Computed values

formula  symmetry  system  theory  result
trigonal HgKRbSb  P-3m1  -  MS-B86bl  density of states N(E) averaged over approximately EF ± 0.2 eV 0.500 states/eV per atom; E − E(P-6m2) -2.83 meV per atom
tetragonal Ta5W2  I4/mmm  -  DFT-PBEsol  density of states N(E) averaged over approximately EF ± 0.2 eV 0.923 states/eV per atom
tetragonal AgAuBi2Sr2  P-4m2  -  r2SCAN+D3(BJ)  density of states N(E) averaged over approximately EF ± 0.2 eV 0.057 states/eV per atom
cubic CrFe3Te4  P-43m  -2% biaxial strain in the (001) plane  DFT-PBEsol  density of states N(E) averaged over approximately EF ± 0.2 eV 1.309 states/eV per atom; spin polarisation of the electronic states near the Fermi level -43.14 %; maximum spin magnetic moment on a single atom 2.108 μB; E_MCA (positive: easy axis, negative: easy plane) 0.032 meV per atom; MAE per unit volume (positive for easy-axis anisotropy) 0.232 MJ/m³; local orbital moment on the most magnetic species 0.126 μB